First-principles data

the reaction TaBr2* + H* → TaBr* + HBr* on N-terminated ε-TaN(10-11) was studied in harmonic transition-state theory on optB88-vdW//rev-vdW-DF2 (remark: the same calculation in rev-vdW-DF2 missed its lab check on barriers; only an estimate, as no saddle converged), where its log10 of the forward rate constant in s⁻¹ (200 °C, per site at unit coverages) equals -18.6, its log10 of the forward rate constant in s⁻¹ (300 °C, per site at unit coverages) equals -12.9, its log10 of the forward rate constant in s⁻¹ (400 °C, per site at unit coverages) equals -8.9 and its log10 of the backward rate constant in s⁻¹ (300 °C, per site at unit coverages) equals 6.7.
Acetic acid adsorbed on native oxide of tungsten, modeled as amorphous WO3 with 4.1 OH per nm² (lateral cell area: 1.46 nm²) was studied in transition-state theory on ωB97M-V//r2SCAN+rVV10 (remark: not checked against measurements; one patch of a glass that a learned potential made), where its Arrhenius activation energy of molecular desorption (250 °C) equals 0.98 eV, its log10 of the rate constant of molecular desorption in s⁻¹ (150 °C) equals 6.0, its log10 of the rate constant of molecular desorption in s⁻¹ (250 °C) equals 8.2, its log10 of the rate constant of molecular desorption in s⁻¹ (350 °C) equals 9.7 and its log10 of the rate constant of molecular desorption in s⁻¹ (450 °C) equals 10.8.
P-4m2 Si3Ge with 7.5×10²⁰ Al atoms/cm³ occupying 6.25% of the Ge positions (atomically ordered alloy, neutral dopants on a regular lattice, r2SCAN cell of the dopant-free crystal) was studied in r²SCAN (remark: not checked against measurements), where its change from spin-orbit coupling in the Fermi level's depth in the band (undoped host with as many holes in rigid bands) equals 0.036 eV.
An O atom (bonded to 1 Ga and 3 Zn; 3.42 Å from the defect) at an O vacancy holding one H (charge -1; as H on metal; the missing O was bonded to 4 Zn; nearest metals Zn at 1.4 Å, Zn at 1.6 Å, Zn at 1.8 Å, Zn at 2.2 Å and Zn at 3.6 Å) in non-crystalline Ga-Zn oxide of metal composition Ga:Zn = 1:5 was studied in HSE06 on r2SCAN geometries (remark: such values missed their lab check; a learned potential made the glass; metals trap two of the electrons, and in HSE06 such forms are almost never as stable as charge +1), where its quadrupole coupling C_Q of ¹⁷O equals -2.77 MHz.